First-principles data

[r2SCAN] Ti3MnFe4 [P4/mmm]: ε″ (interband, 0.5 eV) = 73, ε″ (interband, 0.75 eV) = 49, ε″ (interband, 1 eV) = 34, ε″ (interband, 1.25 eV) = 28, ε″ (interband, 1.5 eV) = 20, ε″ (interband, 2 eV) = 18
[r2SCAN] yttrium aluminum silicide (Y5AlSi5) [Cmcm]: ε″ (interband, 0.5 eV) = 55, ε″ (interband, 0.75 eV) = 24, ε″ (interband, 1 eV) = 17, ε″ (interband, 1.25 eV) = 14, ε″ (interband, 1.5 eV) = 16, ε″ (interband, 2 eV) = 18
[r2SCAN] intermetallic Sc2AgSn [Fm-3m]: ε″ (interband, 3 eV) = 12, ε″ (interband, 5 eV) = 7.9
[r2SCAN] cesium rubidium protactinium oxide (Cs2RbPa2O7) [I4/mmm]: ε″ (interband, 0.5 eV) = 12, ε″ (interband, 0.75 eV) = 3.6, ε″ (interband, 1 eV) = 1.9, ε″ (interband, 1.25 eV) = 0.76, ε″ (interband, 1.5 eV) = 1.1, ε″ (interband, 2 eV) = 0.85
[r2SCAN] HoTl3 [Pm-3m]: ε″ (interband, 0.5 eV) = 144, ε″ (interband, 0.75 eV) = 53, ε″ (interband, 1 eV) = 42, ε″ (interband, 1.25 eV) = 35, ε″ (interband, 1.5 eV) = 27, ε″ (interband, 2 eV) = 16
[r2SCAN] intermetallic Ti7Al6 [R-3m]: ε″ (interband, 3 eV) = 12, ε″ (interband, 5 eV) = 8.3
[r2SCAN+U] cerium oxide (Ce7O12) [R-3]: ε″ (interband, 0.5 eV) = 0.40, ε″ (interband, 0.75 eV) = 1.0, ε″ (interband, 1 eV) = 0.33, ε″ (interband, 1.25 eV) = 0.21, ε″ (interband, 1.5 eV) = 0.35, ε″ (interband, 2 eV) = 0.15
[r2SCAN] InGa [Pmmn]: ε″ (interband, 0.5 eV) = 81, ε″ (interband, 0.75 eV) = 135, ε″ (interband, 1 eV) = 58, ε″ (interband, 1.25 eV) = 30, ε″ (interband, 1.5 eV) = 25, ε″ (interband, 2 eV) = 14